Task: estimate the r²SCAN with HSE06 band edges result for V on Ca's site in Ca2SiS4 [Pnma] (site 4c at 0.23 0.25 0.48).
Answer: emission width at 300 K (electron capture at charge +1) 0.39 eV